Formula	Space group	Case	Functional	Result
Cs6Pb5InBr18	P1	-	DD-RSH-CAM with r²SCAN's spin-orbit coupling	calculated band gap 3.12 eV
monazite-type lanthanum arsenate(011) slab	P21/c	-	band alignment (HSE06, as a correction to r²SCAN)	conduction-band discontinuity ΔE_C with respect to GaN (HSE06 hybrid functional) 1.13 eV; HSE06 hole injection barrier from GaN 2.08 eV; minimum carrier injection barrier from GaN at the lowest-energy surface in HSE06 1.13 eV
BaSr(O2)2	P-1	-	r2SCAN meta-GGA	net spin moment 0.00 Bohr magnetons per atom
tetragonal cadmium diarsenide	I4122	-	r²SCAN+rVV10	net spin moment 0.00 Bohr magnetons per atom
cubic samarium pyrogermanate	Fd-3m	ion: H, by: interstitial, directions: 3	a learned potential (on structures that it relaxed and DFT didn't)	3D migration barrier of interstitial H (machine-learning potential) 0.88 eV
orthorhombic barium aluminum telluride BaAl2Te4	Fddd	-	r²SCAN+rVV10	formation energy from the elements -1.05 eV atom⁻¹
cubic Ga3Cu5Te6I2	I-43m	-	r²SCAN+rVV10	average volume per atom 26.9 Å3/atom
HoTaO4	C2/c	(010) surface	r2SCAN meta-GGA	surface energy 0.83 J/m²
trigonal titanium cadmium boride Ti3Cd2B4	P-3m1	-	r²SCAN+rVV10	net spin moment 0.00 Bohr magnetons per atom
Be7C2N2	P-4m2	-	r2SCAN meta-GGA	average volume per atom 6.8 Å3/atom
cubic vanadium technetium germanide VTc2Ge(221) slab	Fm-3m	-	r²SCAN+rVV10	surface energy 3.02 J/m²
tetragonal Ca8As2S5	I4/mmm	-	r2SCAN meta-GGA	average volume per atom 26.1 Å3/atom
triclinic chromium molybdenum oxide CrMoO6	P-1	-	HSE06 hybrid DFT	calculated band gap 3.15 eV
CaNi4B	P6/mmm	(10-11) surface, no spin	DFT (PBEsol)	surface energy 1.99 J/m²
monoclinic yttrium carbide Y3C	C2/m	-	a learned potential, on slabs that it relaxed and DFT didn't	weighted surface energy ⟨γ⟩ from the Wulff construction (slabs optimised with an ML potential, not with DFT) 1.16 J/m²; fractional contribution of the dominant facet family to the Wulff surface area, using MLFF-relaxed rather than DFT-relaxed slabs 30 %; flatness of the equilibrium crystal shape from slabs relaxed with a machine-learning potential rather than DFT 1.15; elongation of the Wulff polyhedron based on surface slabs relaxed by a machine-learned force field instead of DFT 1; ECS sphericity from MLFF-relaxed slabs without DFT relaxation 0.94
trigonal intermetallic CuAu2Zn2Ga	P-3m1	-	r2SCAN meta-GGA	mass per unit volume 12.13 g/cc; E_compound − E_competing phases 81 meV atom⁻¹; cohesive energy 2.87 eV atom⁻¹; DOS(E_F) 0.22 per eV per atom
monoclinic strontium zirconium nitride Sr2Zr5N8	Cm	-	r2SCAN meta-GGA	calculated band gap 1.54 eV
rhombohedral intermetallic Pd2Pt3Hg2Bi4	R-3m	-	r2SCAN meta-GGA	mass per unit volume 13.55 g/cc; E_compound − E_competing phases 48 meV atom⁻¹; cohesive energy 3.42 eV atom⁻¹; DOS(E_F) 0.44 per eV per atom
CsSc2AsSe2	P63/mmc	-	HSE06 hybrid DFT	calculated minimum direct band gap 1.97 eV
rhombohedral tantalum sulfide Ta13S27	R3	-	r²SCAN+rVV10	area-normalized exfoliation energy 13.9 meV/Å^2
orthorhombic strontium calcium hafnium oxide SrCaHf2O6	Pmn21	-	the Bethe-Salpeter equation (on r²SCAN's bands)	E_b^BSE (lowest singlet exciton) 0.552 eV; first bright exciton energy above S_1 34 meV; energy difference ΔE between the first non-dark singlet state and the lowest singlet state 34 meV; total oscillator strength density of the lowest-lying bright exciton 1.00 per nm³; oscillator strength of the first bright exciton along its strongest polarization direction 3.0 per nm³; singlet–triplet exchange splitting of the lowest exciton 49.7 meV
tetragonal beta-bismuth trioxide	-	-	G0W0 from r²SCAN (with r²SCAN's spin-orbit coupling added)	calculated G0W0+SOC direct band gap 2.64 eV; calculated G₀W₀+SOC gap difference E_g(direct) − E_g(fundamental) 0.03 eV
Ni16CrSi7O32	P-43m	-	r²SCAN+U	formation energy from the elements -1.99 eV atom⁻¹
monoclinic ThZn2Rb2SeS4	C2/m	-	HSE06 hybrid DFT	calculated band gap 2.02 eV